DFT results

LDA run on SrPbCl4 (R-3m, no. 166), uniaxial [11-20] strain of +3% finished: energy relative to the unstrained cell = 2.399 meV/atom, uniaxial stress, positive in tension = 0.989 GPa
SevenNet-l3i5 (machine-learned potential) run on Ba10InAl10Bi (Pmm2, no. 25), (001) plane strained biaxially by +0.8% finished: energy relative to the unstrained cell = 0.532 meV/atom, mean in-plane stress, positive in tension = 0.326 GPa
PBEsol run on zinc telluride (P63mc, no. 186), (0001) plane strained biaxially by +2% finished: energy relative to the unstrained cell = 7.251 meV/atom, mean in-plane stress, positive in tension = 2.046 GPa
GFN1-xTB (tight binding) run on SnGe3 (P3m1, no. 156), (11-20) plane strained biaxially by +1% finished: energy relative to the unstrained cell = 1.822 meV/atom, mean in-plane stress, positive in tension = 1.099 GPa
r2SCAN run on Pt2NiCu9 (P4/mmm), -3% biaxial strain in the (110) plane finished: energy relative to the unstrained cell = 20.84 meV/atom, mean in-plane stress, positive in tension = -8.857 GPa
PET-OMat-S (machine-learned potential) run on Mo2PtAg (Pmm2), -2.4% uniaxial strain along [010] finished: energy relative to the unstrained cell = 8.733 meV/atom, uniaxial stress, positive in tension = -7.421 GPa
PBEsol run on zinc-blende ZnS (F-43m), -0.75% biaxial strain in the (110) plane finished: energy relative to the unstrained cell = 1.154 meV/atom, mean in-plane stress, positive in tension = -1.115 GPa
SevenNet-0 (machine-learned potential) run on CoPd (P3m1, no. 156), (11-20) plane strained biaxially by +2% finished: energy relative to the unstrained cell = 8.128 meV/atom, mean in-plane stress, positive in tension = 4.787 GPa
LDA run on CdZn3S2Te2 (P-4m2, no. 115), (001) plane strained biaxially by +0.8% finished: energy relative to the unstrained cell = 0.615 meV/atom, mean in-plane stress, positive in tension = 0.503 GPa
LDA run on ZrSiC2 (P3m1, no. 156), (0001) plane strained biaxially by -1% finished: energy relative to the unstrained cell = 2.716 meV/atom, mean in-plane stress, positive in tension = -3.452 GPa
LDA run on Na2O (Pnma), +3% uniaxial strain along [100], other dimensions held (remark: doubtful: it includes the strain energy of another functional's geometry) finished: energy relative to the unstrained cell = 15.45 meV/atom
PET-OMAD-S (machine-learned potential) run on Ni2GeSi (Pmn21, no. 31), uniaxial [100] strain of +2% finished: energy relative to the unstrained cell = 0.831 meV/atom, uniaxial stress, positive in tension = 1.124 GPa
PBEsol run on B20 RuGe (P213, no. 198), (111) plane strained biaxially by +2% finished: energy relative to the unstrained cell = 13.39 meV/atom, mean in-plane stress, positive in tension = 7.406 GPa
Tersoff (force field) run on GeSi2 (C2/m, no. 12), uniaxial strain ∥ [100]: +3%, transverse dimensions constant finished: energy relative to the unstrained cell = 9.541 meV/atom, uniaxial stress, positive in tension = 4.813 GPa
optB88-vdW run on ZrTiN2I2 (Pmm2), -2.4% uniaxial strain along [100] finished: energy relative to the unstrained cell = 6.266 meV/atom, uniaxial stress, positive in tension = -3.652 GPa
CHGNet 0.3.0 (machine-learned potential) run on antifluorite potassium hexabromorhenate, (001) plane strained biaxially by +1.2% (remark: not the ground state) finished: energy relative to the unstrained cell = 0.190 meV/atom, mean in-plane stress, positive in tension = 0.062 GPa